Calculated properties

| Crystal | Symmetry | Case | Functional | Remark | Net spin moment of the cell [μB] | Largest spin moment on one atom [μB] |
|---|---|---|---|---|---|---|
| Li₅CuO₂S | P4/mmm, no. 123 | substitutional chlorine impurity at the sulfur site (Cl_S), substituted fraction x = 1/4 | DFT-PBE | doubtful: the moment doesn't fit the electron count, so bands are partly filled on this k-mesh | 0.703 | 0.014 |
| germanium monosulfide | - | substitutional arsenic impurity at the sulfur site (As_S) in a sheet, substituted fraction x = 1/16 | DFT-PBEsol | doubtful | 0.490 | 0.056 |
| ordered Ge₀.₅Si₀.₅O₂ | C2, no. 5 | substitutional bismuth impurity at the germanium site (Bi_Ge), substituted fraction x = 1/6 | DFT-r2SCAN | - | 1 | 0.251 |
| InGaAlSb3 | P3m1 | neutral Sb vacancy (next to 1 Al and 3 In), 24-atom cell | DFT-PBEsol | doubtful: the moment doesn't fit the electron count, so bands are partly filled on this k-mesh | 0.552 | 0.049 |